DFT results

Nb6PtCu in Pm-3 by r²SCAN => Nb 4d electron count per atom (filled states) 4.3, occupied Nb 4d band centre relative to EF -2.22 eV, Pt 5d electron count per atom (filled states) 8.7, occupied Pt 5d band centre relative to EF -4.59 eV, Cu 3d electron count per atom (filled states) 9.6, occupied Cu 3d band centre relative to EF -3.37 eV
Y3Rh9Si2Bi3 in P-62m by r²SCAN => Y 4d electron count per atom (filled states) 2.0, occupied Y 4d band centre relative to EF -2.99 eV, Rh 4d electron count per atom (filled states) 8.4, occupied Rh 4d band centre relative to EF -2.80 eV, Si 3p electron count per atom (filled states) 2.7, occupied Si 3p band centre relative to EF -4.55 eV
Sr2Ir3AuSn4 in P-4m2 by r²SCAN => Ir 5d electron count per atom (filled states) 8.3, occupied Ir 5d band centre relative to EF -2.35 eV, Au 5d electron count per atom (filled states) 9.7, occupied Au 5d band centre relative to EF -5.24 eV, Sn 5s electron count per atom (filled states) 1.5, occupied Sn 5s band centre relative to EF -7.88 eV
La5AuGa4 in P4/mmm by r²SCAN => La 5d electron count per atom (filled states) 2.2, occupied La 5d band centre relative to EF -2.05 eV, La 4f electron count per atom (filled states) 0.2, occupied La 4f band centre relative to EF -1.22 eV, Au 5d electron count per atom (filled states) 9.6, occupied Au 5d band centre relative to EF -4.79 eV
TaNbRhCu in Pmmm by r²SCAN => Ta 5d electron count per atom (filled states) 4.0, occupied Ta 5d band centre relative to EF -2.48 eV, Nb 4d electron count per atom (filled states) 4.4, occupied Nb 4d band centre relative to EF -2.42 eV, Rh 4d electron count per atom (filled states) 8.2, occupied Rh 4d band centre relative to EF -3.16 eV
Ca6Ag2Au in Immm by r²SCAN => Ag 4d electron count per atom (filled states) 9.9, occupied Ag 4d band centre relative to EF -5.26 eV, Au 5d electron count per atom (filled states) 9.9, occupied Au 5d band centre relative to EF -4.34 eV
AuPSe4 in P-1 by r2SCAN+rVV10 => Au 5d electron count per atom (filled states) 9.3, occupied Au 5d band center relative to the valence band maximum -4.58 eV, P 3p electron count per atom (filled states) 2.9, Se 4p electron count per atom (filled states) 4.3, occupied Se 4p band center relative to the valence band maximum -2.75 eV
LaYPdAu in F-43m by r²SCAN => La 5d electron count per atom (filled states) 2.4, occupied La 5d band centre relative to EF -2.41 eV, La 4f electron count per atom (filled states) 0.2, occupied La 4f band centre relative to EF -2.36 eV, Y 4d electron count per atom (filled states) 1.8, occupied Y 4d band centre relative to EF -2.40 eV
Ti4GaC2P in P-6m2 by r²SCAN => Ti 3d electron count per atom (filled states) 2.8, occupied Ti 3d band centre relative to EF -2.45 eV, Ga 4s electron count per atom (filled states) 1.3, occupied Ga 4s band centre relative to EF -5.80 eV, Ga 4p electron count per atom (filled states) 2.3, occupied Ga 4p band centre relative to EF -2.32 eV
ordered CoAs0.5P0.5 in Pmn2_1 by r²SCAN => P 3p electron count per atom (filled states) 3.6, occupied P 3p band centre relative to EF -5.24 eV
WFe5Al4 in P4/mmm by r²SCAN => W 5d electron count per atom (filled states) 5.0, occupied W 5d band centre relative to EF -2.64 eV, Fe 3d electron count per atom (filled states) 6.9, occupied Fe 3d band centre relative to EF -2.31 eV, Al 3p electron count per atom (filled states) 2.4, occupied Al 3p band centre relative to EF -4.00 eV
Ca3PtIn3Si2 in P-62m by r²SCAN => Pt 5d electron count per atom (filled states) 9.1, occupied Pt 5d band centre relative to EF -3.05 eV, In 5s electron count per atom (filled states) 1.2, occupied In 5s band centre relative to EF -5.86 eV, In 5p electron count per atom (filled states) 2.4, occupied In 5p band centre relative to EF -3.02 eV